* AuCuHfMg (F-43m): r2SCAN unscreened Drude plasma energy 4.87 eV, energy of the lowest plasmon mode 13.06 eV, LSPR quality factor −ε′/ε″ (λ = 633 nm) 0.40, total solar absorptance of an opaque surface 42 %, T_lum (film thickness 10 nm) 43 %, ⟨ε2^inter⟩ (800–2500 nm) 36
* Fe6IrNi (P4/mmm): r2SCAN unscreened Drude plasma energy 4.91 eV, smallest eigenvalue of the unscreened plasma frequency tensor 4.72 eV, energy of the lowest plasmon mode 15.50 eV, LSPR quality factor −ε′/ε″ (λ = 633 nm) 0.26, total solar absorptance of an opaque surface 35 %, T_lum (film thickness 10 nm) 21 %